Simulation summary

compound, space group, system, method, remark, result
Zr₄HfAlN₆, "C2/m, No. 12", -0.5% equibiaxial strain in (001), r2SCAN meta-GGA, -, longest distance from Zr to its first shell of neighbours 2.477 Å; strain normal to the (001) plane 0.321 %
CsCl-type LaIn, "Pm-3m, No. 221", -, GGA-PBEsol, -, volume 29.5 Å³ per atom
La₂AgSi, "Fm-3m, No. 225", -, HSE06 hybrid DFT, -, volume 26.6 Å³ per atom
BePbHgSe₃, "Cm, No. 8", -, MACE-MPA-0 (machine-learned potential), without LO-TO splitting, highest zone-center phonon 415 cm⁻¹